crystal  case  functional  remark  ¹⁷O quadrupole coupling C_Q (eQV_zz/h) [MHz]
amorphous InGaZnO4 (cooled at 270 K/ps)  O atom (bonded to 1 Ga and 2 Zn; 3.68 Å from the defect) at interstitial H (charge -1; as H on metal; nearest metals Ga at 1.7 Å, Zn at 1.8 Å, Zn at 2.6 Å, In at 3.0 Å and Ga at 3.1 Å)  LAK on r2SCAN geometries  such values missed their lab check; a learned potential made the glass; usually not the lowest form at this charge; the sign means little, as η is near 1  4.40